DFT results

Compound; Functional; Remark; log10 k (k in s⁻¹) for crossing the sheet's penetration barrier at 25 °C, starting from the landing site; log10 k (k in s⁻¹) for crossing the sheet's penetration barrier at 400 °C, starting from the landing site
1H-WSe₂ monolayer (free-standing) with two nearest-possible Se vacancies on opposite faces, plus one Br atom; transition-state theory on HSE06-D3(BJ) on r2SCAN+rVV10 geometries; "not checked against measurements; bonds of the sheet break open; new bonds form within the sheet; an electronic state is unsure; the atom probably desorbs more easily than it passes; rough, by a factor of ten or more; no tunnelling"; -36.3; -9.1